1. Ca3USc2P6 [C2/m]: r2SCAN shifted to the HSE06 gap refractive index in the long-wavelength limit 3.47, clamped-ion dielectric permittivity ε(∞) 12.0, optical constant n at 589 nm 4.32, birefringence Δn at long wavelengths 0.313, birefringence at 589 nm 0.453, absorption threshold for vertical transitions at α = 1 μm⁻¹ 1.53 eV
2. C16H16Ag2F6N2O6S4 [P-1]: r2SCAN+rVV10 shifted to the HSE06 gap refractive index in the long-wavelength limit 1.73, clamped-ion dielectric permittivity ε(∞) 2.99, optical constant n at 589 nm 1.76, birefringence Δn at long wavelengths 0.218, birefringence at 589 nm 0.248, Vd 29
3. Ta3PoI7 [P3m1]: r2SCAN shifted to the HSE06 gap with spin–orbit coupling refractive index in the long-wavelength limit 2.93, clamped-ion dielectric permittivity ε(∞) 8.59, optical constant n at 589 nm 3.07, birefringence Δn at long wavelengths 0.204, birefringence at 589 nm 0.413, absorption threshold for vertical transitions at α = 1 μm⁻¹ 1.12 eV
4. Pb4LaSb3O13 [R3m]: r2SCAN shifted to the HSE06 gap refractive index in the long-wavelength limit 2.18, clamped-ion dielectric permittivity ε(∞) 4.74, optical constant n at 589 nm 2.26, birefringence Δn at long wavelengths 0.008, birefringence at 589 nm 0.004, Vd 17
5. BaAu2SiTe4 [I222]: r2SCAN+rVV10 shifted to the HSE06 gap refractive index in the long-wavelength limit 3.00, clamped-ion dielectric permittivity ε(∞) 9.01, optical constant n at 589 nm 3.53, birefringence Δn at long wavelengths 0.336, birefringence at 589 nm 0.644, absorption threshold for vertical transitions at α = 1 μm⁻¹ 1.72 eV
6. LiGdBr4 [I41/a]: r2SCAN+rVV10 shifted to the HSE06 gap refractive index in the long-wavelength limit 1.89, clamped-ion dielectric permittivity ε(∞) 3.55, optical constant n at 589 nm 1.92, birefringence Δn at long wavelengths 0.018, birefringence at 589 nm 0.020, Vd 36
7. C24H20O10S2 [P-1]: r2SCAN+rVV10 shifted to the HSE06 gap refractive index in the long-wavelength limit 1.88, clamped-ion dielectric permittivity ε(∞) 3.55, optical constant n at 589 nm 1.98, birefringence Δn at long wavelengths 0.450, birefringence at 589 nm 0.549, Vd 11
8. CsSBr2 [C2]: r2SCAN+rVV10 shifted to the HSE06 gap refractive index in the long-wavelength limit 1.92, clamped-ion dielectric permittivity ε(∞) 3.69, optical constant n at 589 nm 2.10, birefringence Δn at long wavelengths 0.578, birefringence at 589 nm 0.883, absorption threshold for vertical transitions at α = 1 μm⁻¹ 2.91 eV
9. Cs2TlP [Imm2]: r2SCAN+rVV10 shifted to the HSE06 gap refractive index in the long-wavelength limit 2.80, clamped-ion dielectric permittivity ε(∞) 7.84, optical constant n at 589 nm 2.66, birefringence Δn at long wavelengths 0.781, birefringence at 589 nm 1.256, absorption threshold for vertical transitions at α = 1 μm⁻¹ 1.08 eV
10. NaIn2UBr6 [R3]: r2SCAN+U shifted to the HSE06 gap refractive index in the long-wavelength limit 1.95, clamped-ion dielectric permittivity ε(∞) 3.80, optical constant n at 589 nm 2.04, birefringence Δn at long wavelengths 0.018, birefringence at 589 nm 0.022, Vd 13
11. Ca2YBiO6 [R-3]: r2SCAN shifted to the HSE06 gap refractive index in the long-wavelength limit 1.97, clamped-ion dielectric permittivity ε(∞) 3.86, optical constant n at 589 nm 2.02, birefringence Δn at long wavelengths 0.001, birefringence at 589 nm 0.005, Vd 24
12. NaPuGe2Br8 [P2/m]: r2SCAN+rVV10 shifted to the HSE06 gap refractive index in the long-wavelength limit 2.04, clamped-ion dielectric permittivity ε(∞) 4.18, optical constant n at 589 nm 2.11, birefringence Δn at long wavelengths 0.050, birefringence at 589 nm 0.065, absorption threshold for vertical transitions at α = 1 μm⁻¹ 3.13 eV
13. Gd4Mo4O11 [Pbam]: r2SCAN+U shifted to the HSE06 gap refractive index in the long-wavelength limit 2.68, clamped-ion dielectric permittivity ε(∞) 7.20, optical constant n at 589 nm 2.82, birefringence Δn at long wavelengths 0.060, birefringence at 589 nm 0.299, absorption threshold for vertical transitions at α = 1 μm⁻¹ 1.19 eV
14. Li2PuBr6 [P-31c]: r2SCAN+rVV10 shifted to the HSE06 gap refractive index in the long-wavelength limit 1.96, clamped-ion dielectric permittivity ε(∞) 3.83, optical constant n at 589 nm 2.07, birefringence Δn at long wavelengths 0.085, birefringence at 589 nm 0.140, absorption threshold for vertical transitions at α = 1 μm⁻¹ 2.33 eV
15. KTlReCl6 [P-31c]: r2SCAN+rVV10 shifted to the HSE06 gap refractive index in the long-wavelength limit 1.88, clamped-ion dielectric permittivity ε(∞) 3.55, optical constant n at 589 nm 1.96, birefringence Δn at long wavelengths 0.017, birefringence at 589 nm 0.009, Vd 14
16. Ba2Sr2Bi2Se [I4/mmm]: r2SCAN shifted to the HSE06 gap with spin–orbit coupling refractive index in the long-wavelength limit 3.29, clamped-ion dielectric permittivity ε(∞) 10.8, optical constant n at 589 nm 3.07, birefringence Δn at long wavelengths 0.274, birefringence at 589 nm 0.340, absorption threshold for vertical transitions at α = 1 μm⁻¹ 0.62 eV
17. C5H3N3 [P212121]: r2SCAN+rVV10 shifted to the HSE06 gap refractive index in the long-wavelength limit 1.77, clamped-ion dielectric permittivity ε(∞) 3.12, optical constant n at 589 nm 1.81, birefringence Δn at long wavelengths 0.414, birefringence at 589 nm 0.450, Vd 27
18. LiCeBiS4 [Imma]: r2SCAN+rVV10 shifted to the HSE06 gap refractive index in the long-wavelength limit 2.65, clamped-ion dielectric permittivity ε(∞) 7.01, optical constant n at 589 nm 3.07, birefringence Δn at long wavelengths 0.072, birefringence at 589 nm 0.216, absorption threshold for vertical transitions at α = 1 μm⁻¹ 1.86 eV
19. RbGdCl4 [P2/c]: r2SCAN+rVV10 shifted to the HSE06 gap refractive index in the long-wavelength limit 1.62, clamped-ion dielectric permittivity ε(∞) 2.63, optical constant n at 589 nm 1.64, birefringence Δn at long wavelengths 0.037, birefringence at 589 nm 0.040, Vd 55
20. NiNb2O6 [P-1]: r2SCAN+U shifted to the HSE06 gap refractive index in the long-wavelength limit 2.13, clamped-ion dielectric permittivity ε(∞) 4.55, optical constant n at 589 nm 2.19, birefringence Δn at long wavelengths 0.097, birefringence at 589 nm 0.108, Vd 27
21. Pb4GaSb3O13 [R3m]: r2SCAN shifted to the HSE06 gap refractive index in the long-wavelength limit 2.22, clamped-ion dielectric permittivity ε(∞) 4.91, optical constant n at 589 nm 2.31, birefringence Δn at long wavelengths 0.024, birefringence at 589 nm 0.022, absorption threshold for vertical transitions at α = 1 μm⁻¹ 2.90 eV
22. K4UPu3O12 [Immm]: r2SCAN shifted to the HSE06 gap refractive index in the long-wavelength limit 2.24, clamped-ion dielectric permittivity ε(∞) 5.03, optical constant n at 589 nm 2.54, birefringence Δn at long wavelengths 0.007, birefringence at 589 nm 0.079, absorption threshold for vertical transitions at α = 1 μm⁻¹ 2.22 eV
23. CsNa2Be6(BO3)5 [C2]: r2SCAN shifted to the HSE06 gap refractive index in the long-wavelength limit 1.54, clamped-ion dielectric permittivity ε(∞) 2.38, optical constant n at 589 nm 1.55, birefringence Δn at long wavelengths 0.038, birefringence at 589 nm 0.040, Vd 78
24. CaBiF5 [C2/c]: r2SCAN shifted to the HSE06 gap refractive index in the long-wavelength limit 1.54, clamped-ion dielectric permittivity ε(∞) 2.38, optical constant n at 589 nm 1.56, birefringence Δn at long wavelengths 0.026, birefringence at 589 nm 0.024, Vd 40
25. AgBiCu2F8 [I422]: r2SCAN shifted to the HSE06 gap refractive index in the long-wavelength limit 1.68, clamped-ion dielectric permittivity ε(∞) 2.83, optical constant n at 589 nm 1.71, birefringence Δn at long wavelengths 0.036, birefringence at 589 nm 0.044, Vd 29
26. MgAtBr [C2/m]: r2SCAN+rVV10 shifted to the HSE06 gap refractive index in the long-wavelength limit 2.06, clamped-ion dielectric permittivity ε(∞) 4.24, optical constant n at 589 nm 2.13, birefringence Δn at long wavelengths 0.048, birefringence at 589 nm 0.061, Vd 21
27. AgZnCoF6 [Cc]: r2SCAN+U shifted to the HSE06 gap refractive index in the long-wavelength limit 1.85, clamped-ion dielectric permittivity ε(∞) 3.44, optical constant n at 589 nm 1.47, birefringence Δn at long wavelengths 0.115, birefringence at 589 nm 0.739, absorption threshold for vertical transitions at α = 1 μm⁻¹ 1.87 eV
28. LiMnIrO6 [C2]: r2SCAN shifted to the HSE06 gap refractive index in the long-wavelength limit 4.35, clamped-ion dielectric permittivity ε(∞) 18.9, optical constant n at 589 nm 2.56, birefringence Δn at long wavelengths 1.916, birefringence at 589 nm 0.084, absorption threshold for vertical transitions at α = 1 μm⁻¹ 0.84 eV
29. Ba2FeInO5 [Cmc21]: r2SCAN+U shifted to the HSE06 gap refractive index in the long-wavelength limit 1.99, clamped-ion dielectric permittivity ε(∞) 3.95, optical constant n at 589 nm 2.04, birefringence Δn at long wavelengths 0.053, birefringence at 589 nm 0.057, Vd 25
30. Ba6As3N [R-3]: r2SCAN+rVV10 shifted to the HSE06 gap refractive index in the long-wavelength limit 2.67, clamped-ion dielectric permittivity ε(∞) 7.15, optical constant n at 589 nm 3.09, birefringence Δn at long wavelengths 0.063, birefringence at 589 nm 0.024, absorption threshold for vertical transitions at α = 1 μm⁻¹ 1.68 eV
31. CuMg3O4 [Cmmm]: r2SCAN shifted to the HSE06 gap refractive index in the long-wavelength limit 1.82, clamped-ion dielectric permittivity ε(∞) 3.31, optical constant n at 589 nm 1.86, birefringence Δn at long wavelengths 0.066, birefringence at 589 nm 0.072, Vd 24
32. RbPdVS4 [I4/mcm]: r2SCAN+rVV10 shifted to the HSE06 gap refractive index in the long-wavelength limit 2.33, clamped-ion dielectric permittivity ε(∞) 5.41, optical constant n at 589 nm 2.58, birefringence Δn at long wavelengths 0.518, birefringence at 589 nm 0.789, absorption threshold for vertical transitions at α = 1 μm⁻¹ 2.73 eV